* Mn2Eu5C6 (space group R-3m): PBE+U E_f 0.53 eV/atom
* Sn2GeSi (space group R3m): DFT-r2SCAN volume 28.1 Å³/atom
* BaSrZr2O6 (space group Amm2), started as Amm2: rigid-ion Morse (force field) (remark: doubtful) volume 14.6 Å³/atom
* ZnPbSe2, 2D sheet: PBE0@PBE (remark: doubtful) electron affinity χ 4.37 eV
* Al2GaInSb4 (space group Pmm2): DFT-PBE (remark: doubtful) electron band mass 0.13 m_e
* zinc blende aluminium nitride: PBE+D3(BJ) (remark: doubtful: it includes the strain energy of another functional's geometry) energy difference ΔE with respect to the wurtzite phase 20.93 meV/atom
* PtTaSi (space group F-43m): DFT-PBE calculated band gap Eg 0.00 eV
* SnSi (space group Pmma), -1% biaxial strain in the (010) plane: MACE-MPA-0 (machine-learned potential) volume 26.8 Å³/atom